DFT results

Formula  Symmetry  Case  Functional  Formation energy E_f [eV]
Co2AuAgSn4  P2/m  neutral missing Ag atom, 32-atom host supercell, chemical potentials taken from the elemental phases  DFT-r2SCAN  0.91